First-principles data

Task: estimate the r2SCAN result for Ti₂MoCr [P4/nmm, No. 129].
Answer: volume per atom 15.8 Å^3/atom